{"compound": "amorphous InGaZnO4 of low density (5.24 g/cm³)", "system": "O atom (of a hydroxyl; neighbours Ga at 2.02 Å (which has 5 O), In at 2.06 Å (5 O); H at 0.981 Å; 0.98 Å from the defect) at interstitial H (charge +1; as a hydroxyl; nearest metals Ga at 2.5 Å, Ga at 2.6 Å, Zn at 2.6 Å, In at 2.7 Å and Ga at 2.9 Å), 1 eV broadening, energy scale calibrated to ZnO's measured peak", "method": "r2SCAN with a full core hole", "remark": "such values missed their lab check; a learned potential made the glass", "onset of the O K-edge absorption (where the cross-section reaches 0.25 Mb) [eV]": 532.68, "centroid of the O K-edge absorption (over 528 to 548 eV) [eV]": 539.75, "peak energy of the O K-edge absorption (the only peak) [eV]": 540.0}